Calculated properties

ZnRh2Y3Mg3 (space group P-62m, hexagonal) | PBEsol | density of states N(E) averaged over approximately E_F ± 0.2 eV: 0.613 states/eV per atom | shear modulus (VRH average): 29.75 GPa | Hill-averaged Young's modulus: 79.04 GPa | C11: 109.8 GPa | C12: 54.64 GPa | C13: 65.43 GPa
CdZn3Se3Te (space group R3m), neutral Zn-on-Te antisite, 32-atom cell | LC-ωPBE | theoretical energy of the lowest unoccupied state relative to the highest occupied state: 5.170 eV | net spin magnetic moment per cell: 2 μ_B | highest spin moment of any atom: 0.258 μ_B